When an O atom (bonded to 3 Ga; 2.94 Å from the defect) at interstitial H (charge -1; as a hydroxyl; nearest metals Zn at 2.2 Å, Zn at 2.4 Å, Ga at 2.5 Å, Ga at 3.0 Å and Ga at 3.0 Å) in amorphous Ga-Zn oxide (Ga:Zn = 1:1) is calculated with DFT (r2SCAN) (remark: such values missed their lab check; a learned potential made the glass; metals trap two of the electrons; includes a lasting rearrangement of the glass), the quadrupole coupling C_Q of ¹⁷O is 6.17 MHz and the field-gradient asymmetry η is 0.26.

We ran r2SCAN ΔSCF on r2SCAN+rVV10 geometries on a W atom (in F6W; bonded to 6 F, and to O of the surface) of reacted WF6 (split into F5W (on O and Zn) and F (on Zn)) on fluorinated wurtzite ZnO(10$\bar{1}$0) with 11.9 F per nm² (adsorbed at a surface density of 0.75 × 10¹⁴ per cm²) (remark: not checked against measurements; the surface is metastable, as it has a lower form; other products may be lower; less sure, as electrons probably drifted into a level that the hole pulls down; less sure for a transition metal in a compound) and found that its core-level W 4f7/2 binding-energy shift (relative to W bonded to 6 F in gaseous WF6) is -2.02 eV and its final-state (screening) part of the W 4f7/2 shift (relative to W bonded to 6 F in gaseous WF6) is -1.88 eV.

We ran DFT (r2SCAN) on an O atom (bonded to 2 In and 1 Ga; 2.96 Å from the defect) at an O vacancy holding one H (charge +1; as H on metal; the missing O was bonded to 3 In and 1 Zn; nearest metals In at 2.2 Å, In at 2.3 Å, Zn at 2.5 Å, In at 2.6 Å and Ga at 3.3 Å) in a-InGaZnO (In:Ga:Zn = 4:1:1) (remark: not checked against measurements; a learned potential made the glass; without the cell's charged background, about 0.2 eV higher per unit of positive charge; with the core hole its sign may differ) and found that its initial-state O 1s binding-energy shift (relative to its element's mean in the defect-free film) is 0.09 eV and its initial-state O 1s binding-energy shift (relative to the same atom without the defect) is 0.01 eV.

We ran PBE0-D3(BJ) on r2SCAN+rVV10 geometries on the reaction Si-O + H2 → Si-H + H-O of one molecule with one Si-O bond in ZrSiO$_4$ with an amorphous structure (3-bond average, typical sites) (remark: barely checked against measurements; a learned potential made the glass; probably about 0.2 eV too low, to judge by coupled cluster on molecules; the search is unsure in glasses with a metal; at some sites the attacked bond doesn't fully break) and found that its transition-state energy (relative to the free gas and the empty glass) is 2.43 eV.

We ran optB88-vdW//rev-vdW-DF2 on MoH2Cp2 adsorbed on Mo(110) precovered with 10.3 CO per nm² (1.75 nm² cell) (remark: the same calculation in rev-vdW-DF2 missed its lab check on clean surfaces; an adsorbate's ring lies on the surface, and has nearly left its metal; an adsorbed state may be short-lived) and found that its adsorption energy (negative if bound) is -1.79 eV.

We ran r2SCAN+rVV10 on the band of the bend of OH bonded to Si (mixed with the Si-O stretch of OH bonded to Si; bend of CH bonded to two C and Hf; one mode per cell) at the reacting site after the step O-H* + HfCp2Me2 → O-Hf(C5H5)2Me* + CH4 on α-cristobalite SiO$_2$(101) slab bearing 4.9 single silanols (≡Si-OH) per square nanometer of surface (lateral cell size 1.6 nm²) (remark: the product may have lower forms) and found that its share of the named motion in the band is 35 %.

When a freestanding 1.39 nm (111) film of tetragonal AlTi (space group P4/mmm) (6 atomic layers thick, indices refer to the four-atom unit cell) is calculated with PBEsol on rescaled r2SCAN geometries (remark: not checked against measurements), the excess energy over the bulk crystal (0 K) is 0.270 eV/atom and the excess energy per nominal surface area (0 K) is 1.89 J/m².

We ran r2SCAN+rVV10 on a shorted thin-film capacitor of wurtzite-structured Zn$_{0.67}$Mg$_{0.33}$O(0001) with Si-terminated NiSi$_2$(111) as top and bottom electrodes (8 cation planes, ordered alloy with zigzag minority-cation chains, fluorite NiSi$_2$ in-plane strained to the film, abrupt interfaces and one domain) (remark: the same calculation in HSE06 missed its lab check; carriers spilled into the film in r2SCAN+rVV10, so barriers and fields reflect a pinned band edge, not the interface) and found that its electron barrier (interface that the polarization points away from) is -0.30 eV, its electron barrier (interface that the polarization points toward) is -0.30 eV, its hole barrier (interface that the polarization points away from) is 2.45 eV and its hole barrier (interface that the polarization points toward) is 2.45 eV.

When an H atom (of a hydroxyl; nearest O at 1.011 and 1.58 Å; its O has Zn at 2.03 Å (which has 4 O), In at 2.24 Å (6 O), In at 2.26 Å (5 O)) at interstitial H (charge +1; as a hydroxyl; nearest metals Zn at 2.3 Å, Zn at 2.4 Å, In at 2.5 Å, In at 2.7 Å and Zn at 2.9 Å) in a-InZnO (In:Zn = 1:5) is calculated with HSE06 on r2SCAN geometries (remark: such values missed their lab check, which had only other elements; a learned potential made the glass), the quadrupole coupling C_Q of ²H is 0.166 MHz and the field-gradient asymmetry η is 0.06.

When C on Si's site next to S on C's site in 4H-SiC (space group P63mc) (4H polytype, charge +1, spin 1/2, on the hexagonal site of C and the quasi-cubic site of Si, about Cs symmetry, nucleus: C with 1 C at 1.56 Å and 3 Si at 1.89 to 1.96 Å, 1.56 Å from the atom with the most spin, mean of 2 alike) is calculated with hybrid DFT (HSE06), the principal ¹³C hyperfine value (smallest in size) is -13.1 MHz, the principal ¹³C hyperfine value (middle in size) is -17.0 MHz, the principal ¹³C hyperfine value (largest in size) is -18.7 MHz and the core-polarization part of the isotropic ¹³C hyperfine coupling is 1.26 MHz.

We ran r2SCAN+rVV10 on the reaction Sn-O + H2 → Sn-H + H-O of one molecule with one Sn-O bond in SnO$_2$ with an amorphous structure (search over bonds of this kind, lowest result) (remark: this method missed its lab check on reaction energies; a learned potential made the glass; the search is unsure in glasses with a metal; reducing the cations instead may be far more favourable; the attacked bond doesn't fully break) and found that its reaction energy (from the free gas and the empty glass, negative if favourable) is -0.75 eV.

We ran hybrid DFT (HSE06) on interstitial H near the interfaces of HfO$_2$ over SiO$_2$ on Si(001) (2.8 Å into the amorphous SiO2 from interface 3, the second interface of SiO2 with HfO2, bonded to 1 O at charge +1, bonded to 1 Si at charge -1, Fermi level at the VBM of Si, against H2 molecules) (remark: one site in one model; its depth differs with its charge; not checked against measurements) and found that its formation energy (charge -1) is 1.56 eV.

When diffusion of the pair of substitutional Si and a vacancy on Rh sites along the Σ5 (310)[001] symmetric tilt grain boundary in CsCl-type RhAl is calculated with DFT (PBEsol) (remark: not checked against measurements), the segregation energy from the same defect in bulk RhAl (negative if bound) is -2.47 eV.

When a Si atom (bonded to 4 O) of intact adsorbed Si(OEt)4 on fluorinated monoclinic HfO2(-111), with 18.3 F per nm² (coverage 0.76 per nm²) is calculated with PBEsol ΔSCF on r2SCAN+rVV10 geometries (remark: not checked against measurements; the surface is metastable, as it has a lower form; a bond of the surface opens), the core-level Si 2p3/2 binding-energy shift (relative to Si bonded to 4 O in gaseous Si(OEt)4) is 2.11 eV.

When a single interstitial Zn atom in a-Si$_2$N$_2$O (in the 0 charge state, mean over the most stable site of each cell) is calculated with DFT (r2SCAN) (remark: a learned potential made the glass; the guest binds to a flaw of the glass in some cells), the net spin moment is 0.0 μB.

We ran r2SCAN with semicore states on an O atom (bonded to 1 In, 1 Ga and 1 Zn at 1.94 to 2.03 Å) in a-InGaZnO (In:Ga:Zn = 3:2:1) (non-defective cell, melt-quench realization 3) (remark: such values missed their lab check; a learned potential made the glass) and found that its quadrupole coupling C_Q of ¹⁷O is 3.75 MHz.

We ran TASK on an O vacancy with added NH near the interface of amorphous HfO$_2$ on amorphous InGa$_3$Zn$_2$O$_8$ (0.7 Å deep in a-InGa$_3$Zn$_2$O$_8$, measured from interface 1) (remark: one site in one model; the passivant doesn't stay bonded at the defect; the defect moves or rebonds away from this site; includes a wider rearrangement of the stack; the same calculation in HSE06 missed its lab check) and found that its transition level above valence band of amorphous InGa3Zn2O8 (+6/+5) is 1.30 eV.

We ran HSE06+D3(BJ) + transition-state theory with a kT/h prefactor on a native O atom near the a-Al$_2$O$_3$/SnO(001) interface (1.5 Å into the amorphous Al2O3 from interface 2, total charge +1, reaction: O-H → H on another O, sought towards the channel's middle) (remark: one path at one site in one model; not checked against measurements) and found that its log10 of the zero-point-corrected forward rate per second (at 125 °C) is -5.9, its log10 of the zero-point-corrected forward rate per second (at 400 °C) is 2.0, its log10 of the zero-point-corrected reverse rate per second (at 125 °C) is -8.2 and its log10 of the zero-point-corrected reverse rate per second (at 400 °C) is 0.7.

We ran r2SCAN+rVV10//rev-vdW-DF2 on the sublimation Os2(C5H4Me)2(CO)4(s) → Os2(C5H4Me)2(CO)4(g) (molecular solid in P21/c, primitive cell of 2 formula units, assumed to pack like the corresponding ruthenium compound) (remark: the same calculation in rev-vdW-DF2 missed its lab check on differences between like compounds) and found that its static sublimation energy (no vibrations) is 152.6 kJ/mol and its sublimation enthalpy at 298 K is 147.6 kJ/mol.

We ran PBE0-D3(BJ)/SMD//B3LYP-D4 on the aqueous reaction in which the HO$_2$⁻ anion oxidizes the silicon–germanium bond of the SiGe model cluster SiH$_2$(GeH$_3$)-GeH$_3$ (6 additional explicit water molecules, 1 M etchant, stepwise oxidation) (remark: this method missed its lab check) and found that its Gibbs energy of the reactant complex relative to the separated reactants (25 °C) is 24.3 kJ/mol, its Gibbs energy of the first transition state relative to the separated reactants (Si-O forms, 25 °C) is 47.9 kJ/mol, its Gibbs energy of the intermediate relative to the separated reactants (adduct, 25 °C) is 29.6 kJ/mol, its Gibbs energy of the second transition state relative to the separated reactants (Ge-O forms, Si-Ge breaks, O-O breaks and H transfer, 25 °C) is 52.7 kJ/mol and its Gibbs energy of the product complex relative to the separated reactants (25 °C) is -395.0 kJ/mol.

When single H$_2$O molecule + free-standing graphene with a 6-atom, single-hexagon pore (in the van der Waals well) is calculated with rev-vdW-DF2 on r2SCAN+rVV10 geometries (remark: the molecule can also react with the sheet), the size of the largest atomic moment that opposes the main one (in its PAW sphere) is 0.51 μB and the size of the largest atomic moment (in its PAW sphere) is 0.52 μB.

We ran RPBE//rev-vdW-DF2 on the reaction SiH3N(CH3)2* → SiH2N(CH3)2* + H* on Si-terminated Mo3Si(110) precovered with 3.0 CO per nm² (1.35 nm² cell) and found that its activation barrier from the adsorbed reactant is 0.04 eV, its energy of the transition state relative to the gas-phase reactant is -0.99 eV and its energy of the transition state less that on the clean surface, both relative to the gas is -0.01 eV.

When Si$_2$H$_6$(ads) → SiH$_3$SiH$_2$(ads) + H(ads) on Si-terminated NbSi$_2$(10$\bar{1}$2), CH$_3$O-precovered at 7.8 nm⁻² (simulation cell of 1.53 nm² in the surface plane) is calculated with RPBE//rev-vdW-DF2 (remark: the surface itself rearranges; an adsorbed state may be short-lived; it may split as it lands; the barrier may be far too high, as the top wasn't joined to the reactant; no saddle, as the path falls straight to the products; the reactant is unbound in this method, so this means little), the energy of the proposed path's top above the adsorbed reactant is 2.06 eV.

When Ga substituting for As near the pseudomorphic In$_{0.5}$Ga$_{0.5}$As/InP(001) interface (in the In$_{0.5}$Ga$_{0.5}$As, 3.8 Å away from interface 1, site bonded to 2 gallium and 2 indium atoms) is calculated with hybrid DFT (HSE06) (remark: one site in one model), the net spin moment (charge state +2) is 0.00 μB, the length of the Ga atom's shortest bond, to Ga (charge state +2) is 2.442 Å and the intrinsic atomic orbital (IAO) charge of the Ga atom (charge state +2) is 0.05 e.